Computed values

Calculations on HCOOH* → HCO* + OH* on the Ru(0001) surface with 1.3 (Cp) nm⁻² preadsorbed (slab cell with a surface area of 1.59 nm²) with harmonic transition-state theory on r2SCAN+rVV10//rev-vdW-DF2 (remark: the same calculation in rev-vdW-DF2 missed its lab check on clean surfaces' barriers; any barrier to entering the layer is left out) yield a common logarithm of the reaction probability per surface collision from the gas phase at 300 °C, layer blocking not included of 0.0.